Simulation summary

Within MACE-MPA-0 (machine-learned potential), Sc2Pd4ZnGa (P4/mmm) (remark: without LO-TO splitting) is found to have an ω$_{max}$(Γ) of 225 cm⁻¹.
LaCuC$_{2}$ (lanthanum copper carbide) (Amm2) was studied in PBEsol (remark: without LO-TO splitting), where its ω$_{max}$(Γ) equals 1365 cm⁻¹.